r2SCAN run on half-Heusler CuMgSb (F4̄3m, No. 216) finished: surface energy of the most stable facet and termination = 0.73 J m⁻²